Simulation summary

1. PbCd3Se2Te2 in Amm2: GGA-PBEsol calculated VBM–CBM gap 0.8 eV
2. Pb5Se4Te in C2/m: GGA-PBEsol lowest zone-center optical phonon frequency (negative if imaginary) 37.30 cm^-1
3. HfV2S3Se3 in P3m1, on the lattice of HfSn2S3Se3: r2SCAN+rVV10 average DOS within approximately ±0.2 eV of the Fermi level 0.475 states/eV per atom, spin polarization near the Fermi level 77.73 %, largest atomic spin magnetic moment 1.560 Bohr magnetons
4. ScGaAlN3 in Imm2, -1.5% uniaxial strain along [010]: GGA-PBEsol elastic strain energy 1.952 meV per atom, stress along the uniaxial loading direction (positive for tension) -4.256 GPa
5. wolframite-type GaNbO4: HSE (remark: doubtful: it includes the strain energy of another functional's geometry) formation energy from the elements -2.5 eV/atom
6. ordered AlP0.25As0.75 in R3m: GGA-PBEsol bulk modulus B 76 GPa
7. ordered Ba2ZnAs1.5P0.5 in Cm: PET-MAD-S 1.6+D3(BJ) (machine-learned potential) Voigt–Reuss–Hill shear modulus 20.20 GPa, E_Hill 52.77 GPa, Γ-point frequency of the computational cell's topmost phonon branch 261.2 cm^-1, mixing energy relative to Ba2ZnAs2 and Ba2ZnP2 in the Ibam structure 1.129 meV per atom, ν_VRH 0.306, longitudinal sound speed in the polycrystalline material 3.694 km/s
8. ScRhFeCd in F-43m: HSE average DOS within approximately ±0.2 eV of the Fermi level 0.897 states/eV per atom, spin polarization near the Fermi level -53.56 %, largest atomic spin magnetic moment 3.244 Bohr magnetons